wurtzite zinc monoxide, pair made of a nitrogen dopant on an oxygen site and a sulfur dopant on an oxygen site, charge +2, spin 1/2, about C1 symmetry, nucleus: Zn with 3 O at 1.91 to 1.95 Å and 1 S at 2.38 Å, 3.3 Å from the atom with the most spin
functional: DFT-HSE06
remark: the isotropic part lacks core polarization
⁶⁷Zn principal hyperfine coupling constant (smallest in magnitude): -0.37 MHz
intermediate-magnitude principal value of the ⁶⁷Zn hyperfine tensor: -7.30 MHz
⁶⁷Zn principal hyperfine coupling constant (largest in magnitude): -9.07 MHz